First-principles data

According to PBEsol, Ni9FeSn2 intermetallic (Immm) has a density of 9.598 g/cm³, a mean distance to the nearest neighbour of 2.470 Å, a lattice constant a of 3.644 Å, a lattice constant b of 7.078 Å, a lattice constant c of 11.02 Å and a mean distance from Sn to its 12 nearest neighbours of 2.596 Å.
According to r2SCAN, TaNb3Au6 intermetallic (Amm2) has a density of 15.64 g/cm³, a mean distance to the nearest neighbour of 2.877 Å, a lattice constant a of 4.108 Å, a lattice constant b of 4.110 Å, a lattice constant c of 20.65 Å and a mean distance from Nb to its 12 nearest neighbours of 2.898 Å.